Computed values

| compound | symmetry | case | functional | remark | result | observed |
|---|---|---|---|---|---|---|
| SnS2 | R-3m | sheet, 1 layer | PBEsol+D3(BJ) | - | theoretical bandgap 1.59 eV | SnS2 (P-3m1): band gap = 2.27 eV (monolayer) |
| WPt2 | Immm | In substituting for W, 1 in 9 | PET-OMat-S (machine-learned potential) | - | energy of substitution 0.48 eV | - |
| monoclinic CuIrS2 | P2_1/m, monoclinic | - | r2SCAN | - | polycrystalline shear modulus in the Voigt-Reuss-Hill approximation 32.67 GPa; polycrystalline Young's modulus (Hill) 89.32 GPa; νH 0.367; polycrystalline longitudinal elastic wave velocity vl 4.641 km/s; S-wave velocity of the polycrystalline material 2.126 km/s; Debye characteristic temperature from elastic data 270.3 K | - |
| BaNb7O9 | P4/mmm | Se substituting for O (site 1 of 4), 1 in 18 | PBEsol | - | energy of substitution 4.43 eV | - |
| cubic NV3Zn2(001) slab | P4_132, cubic | 9.7 Å thin film | PET-OMAD-S (machine-learned potential) | - | surface energy 2.75 J m⁻² | - |
| monoclinic ordered MoS0.5Se0.5Te | Cm, monoclinic | sheet, 3-layer-thick film | rVV10 | - | energy of cleavage 0.50 J m⁻² | - |
| monoclinic S3Se2Sn3Te | Cm, monoclinic | sheet, 1L | rVV10 | - | formation energy from the elements -0.22 eV per atom | - |
| CrPd5Te | P4/mmm | - | PBEsol | not the ground state | DOS near EF (about ±0.4 eV) 0.837 states/eV per atom; spin polarization near EF 62.79 %; maximum atom-resolved spin moment 3.252 μB | - |
| tetragonal Ag9Cu(101) slab | P4/m, tetragonal | 10.1 Å thin film | BEEF-vdW | - | DOS near EF (about ±0.2 eV) 0.291 states/eV per atom | - |
| tetragonal AgAuPtZn(110) slab | P4mm, tetragonal | 6.1 Å thin film | r2SCAN | - | E_vac − EF 4.82 eV | - |
| NiCuAl2 | Cm | neutral Al vacancy (next to 9 Al and 3 Ni), 36-atom cell, from the pure elements | r²SCAN+rVV10 | - | E_form 1.56 eV | - |
| YScSe2 | P-3m1 | - | r2SCAN | - | cell volume per atom 22.5 Å3/atom | - |
| orthorhombic GaMgRu | Amm2, orthorhombic | - | HSE06 | doubtful: it includes the strain energy of another functional's geometry | formation energy from the elements -0.33 eV per atom | - |
| tetragonal ordered Cd0.8Hg0.2O | I4/m, tetragonal | - | SevenNet-0 (machine-learned potential) | - | formation energy from the elements -0.87 eV per atom | - |
| tetragonal Ni3Pt2(110) slab | I4/mmm, tetragonal | 3.8 Å thin film | HSEsol | - | theoretical bandgap 0.00 eV | - |
| cubic PdZn7 | Fm-3m, cubic | - | AM05 | - | DOS near EF (about ±0.4 eV) 0.247 states/eV per atom | - |
| cubic Co4InSe8 | F-43m, cubic | Sn dopant on an In site (SnIn), 1/4 substitution | PBEsol | - | energy of substitution 0.18 eV | - |
| willemite-type zinc orthogermanate | - | - | optB88-vdW | doubtful: it includes the strain energy of another functional's geometry | formation energy from the elements -1.75 eV per atom | - |
| B1 strontium monosulfide(110) slab | - | 10.6 Å thin film | rVV10 | doubtful: it includes the strain energy of another functional's geometry | surface energy 1.03 J m⁻² | - |
| EuHgPb | P63mc | - | HSE06 | - | theoretical bandgap 0.00 eV | - |
| Pt2Au | - | (0001) film, about 14 Å thick ({111} on the underlying cubic axes), with Ir for the outermost Pt | PBEsol | - | E_vac − EF 5.98 eV | - |
| rhombohedral AlGa4InN6 | R3, rhombohedral | neutral In on the Ga site (InGa) (site 1 of 2), simulation box of 24 atoms | HSE06 | - | mean radial shift ⟨Δr⟩ of the defect's first neighbours (negative if inward) 0.151 Å; maximum host-atom displacement 0.162 Å | - |
| monoclinic CuGe4La2Ni | C2, monoclinic | Pb dopant on a Ge site (PbGe) (site 2 of 4), 1/16 substitution | GAM | - | DOS near EF (about ±0.4 eV) 0.426 states/eV per atom | - |
| trigonal Hf2N4Ti3 | P-3m1, trigonal | - | HSE12 | - | DOS near EF (about ±0.4 eV) 0.289 states/eV per atom | - |